Simulation summary

Q: What does DFT (r2SCAN) give for FeHfSb [F-43m, No. 216] (elements: Hf and Sb)?
A: The minimum Hf/Sb site-exchange energy is 3.63 eV.